Calculated properties

## Sc4As3S (space group #65)
r²SCAN+rVV10 results
remark: 100% if the elements aren't told apart
share of the equilibrium shape on its main form of face: 68 %

## Ti4MoCo (space group Cmmm)
DFT (r2SCAN) results
remark: 27% if the elements aren't told apart
share of the equilibrium shape on its main form of face: 20 %

## In2Te2Se (space group #9)
r²SCAN+rVV10 results
remark: with most of the surface rearranged
share of the equilibrium shape on its main form of face: 20 %

## Ti3NbC4 (titanium niobium carbide) (space group #65)
DFT (r2SCAN) results
remark: 100% if the elements aren't told apart
share of the equilibrium shape on its main form of face: 67 %

## Ti-Ir compound Ti5Ir (space group #65)
DFT (r2SCAN) results
remark: 48% if the elements aren't told apart
share of the equilibrium shape on its main form of face: 37.2 %

## Mn3FeGe2 (manganese iron germanide) (space group #72)
r²SCAN+rVV10 results
remark: 49% if the elements aren't told apart
share of the equilibrium shape on its main form of face: 27 %

## Y-Mg-In compound Y3MgIn2 (space group #65)
r²SCAN+rVV10 results
remark: 62% if the elements aren't told apart
share of the equilibrium shape on its main form of face: 36 %

## TaW7 (space group P4/mmm)
DFT (r2SCAN) results
remark: 51% if the elements aren't told apart
share of the equilibrium shape on its main form of face: 34 %

## LiMg (space group Imma)
r²SCAN+rVV10 results
remark: 28% if the elements aren't told apart
share of the equilibrium shape on its main form of face: 23 %

## Ni-Ir compound Ni5Ir6 (space group #2)
DFT (r2SCAN) results
remark: 68% if the elements aren't told apart
share of the equilibrium shape on its main form of face: 18 %

## Hf-V-Mo compound HfVMo (space group #74)
DFT (r2SCAN) results
remark: 79% if the elements aren't told apart
share of the equilibrium shape on its main form of face: 30 %

## Co-Pd compound Co3Pd4 (space group #12)
DFT (r2SCAN) results
remark: 63% if the elements aren't told apart
share of the equilibrium shape on its main form of face: 36 %

## V-Cr compound V3Cr2 (space group #139)
DFT (r2SCAN) results
remark: 28% if the elements aren't told apart
share of the equilibrium shape on its main form of face: 19 %

## Li-Rh-In compound Li3Rh2In3 (space group #160)
DFT (r2SCAN) results
remark: 58% if the elements aren't told apart
share of the equilibrium shape on its main form of face: 37 %

## PbAc4Se3 (space group I4/mmm)
r²SCAN+rVV10 results
remark: 91% if the elements aren't told apart
share of the equilibrium shape on its main form of face: 63 %

## Fe-Co-Ga compound Fe3CoGa (space group #8)
DFT (r2SCAN) results
remark: 45% if the elements aren't told apart
share of the equilibrium shape on its main form of face: 16 %